Simulation summary

r2SCAN ΔSCF on HSE06 geometries gives a Ga atom (bonded to 5 O at 1.88 to 2.05 Å; 3.1 Å from the defect's centre; 3.5 Å into the amorphous In3GaZn2O8 from the interface) at an O vacancy with added 2 H (charge +4; 2.1 Å into the amorphous In3GaZn2O8 from the interface) in a stack of amorphous HfO$_{2}$ on an amorphous In$_{3}$GaZn$_{2}$O$_{8}$ substrate (remark: atoms' shifts narrowly missed their lab check; one small model of the interface; includes a wider rearrangement of the stack; the passivant doesn't stay bonded at the defect) a Ga 2p BE shift (reference: mean peak position inside the amorphous In$_{3}$GaZn$_{2}$O$_{8}$, defect absent) of 0.89 eV. LAK ΔSCF on r2SCAN geometries predicts that a Ga atom (neighbours O at 1.84, 1.90, 2.04 and 2.18 Å; H at 1.55 Å; nearest metal Ga at 2.85 Å; 1.55 Å from the defect) at an O vacancy holding one H (charge -1; as H on metal; the missing O was bonded to 3 Ga; nearest metals Ga at 1.7 Å, Ga at 1.8 Å, Ga at 2.2 Å, Zn at 2.9 Å and Ga at 3.1 Å) in gallium zinc oxide (amorphous, 2 Ga per 1 Zn) (remark: not checked against measurements; a learned potential made the glass; metals trap two of the electrons; without the cell's charged background, about 0.2 eV higher per unit of positive charge) has a Ga 2p core-level shift (CLS) from the mean Ga binding energy in the pristine film of -0.40 eV.